Computed values

- monoclinic Y₂O₃, Ba dopant on an Y site (Ba_Y) (site 2 of 3), on 1 of 12 sublattice sites: r²SCAN+rVV10 cell spin magnetic moment 1 μ_B, largest on-site spin moment 0.483 μ_B
- galena (PbS) (No. 225), W dopant on a Pb site (W_Pb), on 1 of 16 sublattice sites: PBEsol+SOC (remark: doubtful: the moment doesn't fit the electron count, so bands are partly filled on this k-mesh) cell spin magnetic moment 2.419 μ_B, largest on-site spin moment 1.613 μ_B, largest absolute orbital contribution to an atom's magnetic moment 0.288 μ_B
- Al₂Fe₃Si₃ (No. 2), Ta dopant on an Al site (Ta_Al) (13-fold site), on 1 of 8 sublattice sites: r²SCAN+rVV10 (remark: doubtful) cell spin magnetic moment 2 μ_B, largest on-site spin moment 1.042 μ_B
- ordered Sc₀.₇₅In₀.₂₅N (No. 65), neutral vacancy on the Sc sublattice (V_Sc) (site 2 of 3), periodic cell with 32 atoms: r²SCAN+D3(BJ) (remark: doubtful: the moment doesn't fit the electron count, so bands are partly filled on this k-mesh) cell spin magnetic moment 2.699 μ_B, largest on-site spin moment 0.355 μ_B
- HfSrO₃ (No. 167), neutral antisite Sr on the Hf sublattice (Sr_Hf), periodic cell with 40 atoms: LDA cell spin magnetic moment 2 μ_B, largest on-site spin moment 0.196 μ_B
- coesite (SiO₂) (No. 15), H dopant on an O site (H_O) (site 2 of 5), on 1 of 16 sublattice sites: r²SCAN-L cell spin magnetic moment 1 μ_B, largest on-site spin moment 0.236 μ_B
- AlIn₂ScN₄ (No. 10), Zn dopant on an Al site (Zn_Al), on 1 of 4 sublattice sites: r²SCAN+D3(BJ) (remark: doubtful) cell spin magnetic moment 0.950 μ_B
- RuLaBa₂O₆ (No. 148), Nb dopant on a Ba site (Nb_Ba), on 1 of 8 sublattice sites: HLE16 (remark: not the ground state) cell spin magnetic moment 9.001 μ_B, largest on-site spin moment 1.871 μ_B
- MnZnAsO (No. 99), neutral As self-interstitial (Asᵢ), periodic cell with 32 atoms: HSE06 cell spin magnetic moment 2.193 μ_B, largest on-site spin moment 4.442 μ_B
- theta-Al₂O₃, Cd dopant on an Al site (Cd_Al) (4-fold site), on 1 of 16 sublattice sites: LDA cell spin magnetic moment 0.996 μ_B, largest on-site spin moment 0.228 μ_B
- Zn₂Hg₄Se₃Te₃ (No. 6), As dopant on a Te site (As_Te) (next to 4 Hg), on 1 of 6 sublattice sites: LDA (remark: doubtful) cell spin magnetic moment 0.210 μ_B, largest on-site spin moment 0.027 μ_B
- kusachiite (CuBi₂O₄), Se dopant on an O site (Se_O), on 1 of 16 sublattice sites: r²SCAN+D4 (remark: not the ground state) cell spin magnetic moment 4 μ_B, largest on-site spin moment 0.633 μ_B
- ZrNCl, O substituting for N in a sheet, 1 in 8: HSE06 (remark: doubtful) cell spin magnetic moment 0.000 μ_B, largest on-site spin moment 0.000 μ_B
- Ga₅TiIn₃Sb₉ (No. 9), far configuration: r²SCAN+D3(BJ) cell spin magnetic moment 2 μ_B, largest on-site spin moment 0.954 μ_B
- GaYMgS₄ (No. 74), neutral antisite Mg on the Ga sublattice (Mg_Ga), periodic cell with 28 atoms: HSE06 (remark: doubtful) cell spin magnetic moment 0.250 μ_B, largest on-site spin moment 0.057 μ_B
- V₂In₂O₇ (No. 12), Pb dopant on an In site (Pb_In), Pb doping level: 25%: AM05 cell spin magnetic moment 2.999 μ_B, largest on-site spin moment 0.812 μ_B